wurtzite gallium mononitride, F–P complex (F_{i}–P_{N}), charge 0, spin 1/2, about Cs symmetry, nucleus: Ga with 3 N at 1.91 to 1.93 Å and 1 P at 2.27 Å, 2.27 Å from the atom with the most spin by r²SCAN on HSE06 geometries (remark: this charge is never the stable one; the isotropic part lacks core polarization; in a test radical the isotropic part was over 25% off the all-electron value) → isotropic hf interaction constant a of ⁶⁹Ga 104 MHz, anisotropic part (A∥ − a_iso)/2 of the ⁶⁹Ga hyperfine interaction 53.4 MHz